Computed values

| formula | symmetry | functional | result |
|---|---|---|---|
| SrGaSn$_5$ | P3m1, #156 | PET-MAD, harmonic, on a structure that the potential relaxed and DFT didn't | lowest optical phonon at Γ (negative if imaginary) by a learned potential 5 cm⁻¹; highest phonon at Γ without the LO shift by a learned potential 204 cm⁻¹; lowest phonon among the waves that double the cell (negative if imaginary) by a learned potential 2 cm⁻¹; most imaginary phonon (negative, or 0 if there is none) by a learned potential 0 cm⁻¹; top of the phonon spectrum by a learned potential 204 cm⁻¹; mean phonon frequency by a learned potential 118 cm⁻¹ |
| NaCu$_2$O$_4$ | I4$_1$/a, #88 | DFT-r2SCAN | volume 11.2 Å³/atom |
| Mg$_2$Al$_4$ZrSiN$_8$ | P1, #1 | DFT-r2SCAN | energy of formation -1.48 eV/atom |
| Ba$_3$RhSe$_5$ | P6$_3$/mcm, #193 | DFT-r2SCAN | net moment 0.00 μB/atom |